an isolated pair of neutral Tl atoms, lowest electronic state found, classical scattering by the repulsive part of the potential, by centre-of-mass energy
functional: scalar-relativistic r2SCAN
remark: not checked against measurements
transport cross section at 100 eV: 6.32 Å²
transport cross section at 300 eV: 4.22 Å²
transport cross section at 1000 eV: 2.48 Å²
transport cross section at 3000 eV: 1.43 Å²

Langmuir–Hinshelwood reaction between TiI4* and H* giving TiI3* and HI* on Si-terminated TiSi(210) (axis convention b < c < a)
functional: rev-vdW-DF2
remark: this method missed its lab check; probably too high; no saddle, and the path may rise further
forward barrier on the proposed reaction coordinate, measured from the reactants adsorbed apart from each other: 2.04 eV

SiCl4 adsorbed on Ni/Si-terminated NiSi(111)
functional: rev-vdW-DF2
remark: this method missed its lab check on binding energies
harmonic ΔG_ads at 200 °C, 10 Pa: 0.77 eV
harmonic ΔG_ads at 300 °C, 10 Pa: 1.00 eV
harmonic ΔG_ads at 400 °C, 10 Pa: 1.22 eV

cubic CoSi2 (space group Fm-3m), free-standing (111) slab, 1.23 nm thick,, 12-atomic-layer slab, Si-terminated on both sides, unrelaxed spacing of 0.77 Å to the subsurface Co layer
functional: r2SCAN meta-GGA
optimized spacing between layers 1 and 2, counted from the top surface: 0.652 angstrom
optimized spacing between layers 2 and 3, counted from the top surface: 0.751 angstrom
optimized spacing between layers 3 and 4, counted from the top surface: 1.533 angstrom

rutile O2Ti, Fe incorporated on the Ti sublattice, charge +1, spin 3/2, about C2v symmetry, nucleus: O with 2 Ti at 1.91 Å and 1 Fe at 2.04 Å, 2.04 Å from the atom with the most spin
functional: r2SCAN on HSE06 geometries
remark: this charge is never the stable one; the ground state is unsure; in a test radical the isotropic part was over 25% off the all-electron value
isotropic part of the ¹⁷O hyperfine tensor: -0.50 MHz
¹⁷O anisotropic hfi parameter (A∥ − a)/2: 0.64 MHz

cubic OsSi (space group Pm-3m), random substitution of silicon by osmium, 6.1 defects per 100 lattice sites, i.e. 12% of the Si sublattice
functional: DFT (PBEsol)
typical Si–Si NN distance: 2.89 angstrom
typical nearest-neighbor distance from Si to Os: 2.46 angstrom
typical Os–Os NN distance: 2.75 angstrom

first intermediate in the aqueous cleavage of the Si-N bond of Si(OPO(OH)2)(OH)2-NHSiH3 (a cluster model of nitride in phosphoric acid) by HF2⁻, 3 further explicit waters, etchant at 1 mol/L, associative path; at this point: adduct
functional: B3LYP-D4/C-PCM
Si–N_LG distance (LG: leaving group): 1.725 angstrom
new Si–F bond length: 1.729 angstrom
entering group–reaction centre–leaving group bond angle: 92 degrees

hexagonal Co (space group P6_3/mmc), open step edge parallel to [1-100] between (0001) terraces, stepped (11-26) face without reconstruction, monolayer steps, 3.7 Å terrace width, two alternating step edges averaged
functional: r2SCAN+rVV10 on rescaled PBEsol geometries
remark: this method missed its lab check
energy to form one repeat length of step edge: 821 meV
E_step per unit length: 192.3 meV/Å